According to HSE06@PBE, a S-on-Se substitution (S_{Se}) in a sheet of GeSe (1 out of 18) has a conduction band minimum below the vacuum level of 3.1 eV.